Computed values

Within r²SCAN + Landauer transport, Ru substituting for Ni at the Σ3 (111)[1-10] symmetric tilt grain boundary in CsCl-type NiAl (with 1.76 solute atoms per square nanometre) (remark: this method missed its lab check on pure metals' clean boundaries; may not be converged) is found to have an increase in resistance-area product over the clean boundary of 0.109 fΩ m², a resistance-area product of 0.809 fΩ m², an average electron reflection coefficient of 46.6 % and a Landauer G/A of 0.5766 ×10¹⁵ S/m².